Task: estimate the RPA@r2SCAN result for ordered SiTe0.5S1.5 (Cm, #8) (remark: doubtful: the cell and its end members may not have kept one structure).
Answer: energy of mixing ΔE_mix (reference states: SiS2 and SiTe2, both in space group Ibam) 28.04 meV atom⁻¹

Q: What does PET-OMat-S+D3(BJ) (machine-learned potential) give for ordered SiTe1.5S0.5 (Cm, #8) (remark: doubtful: the cell and its end members may not have kept one structure)?
A: The energy of mixing ΔE_mix (reference states: SiS2 and SiTe2, both in space group Ibam) is 30.78 meV atom⁻¹.